First-principles data

Calculations on Ge-doped wurtzite GaN with Ge on 18.8% of cation sites and charge-compensating vacancies on 6.25% of cation sites (cell and ions relaxed to zero stress, single Ga36Ge9N48 SQS cell) with r²SCAN+rVV10 yield a volume/cation of 22.41 Å3, a c/a of 1.629 and a mean wurtzite u value of 0.3774.
With BEEF-vdW on rev-vdW-DF2 geometries, we obtain for an ordered monolayer of the carboxylic acid C12H24O2 (R-COOH → RCOO* + ½ H2, R = undecyl) on bare Mo(110) (4.77 molecules per nm², 1 per cell) (remark: not checked against measurements) a work function of the bare surface of 4.79 eV.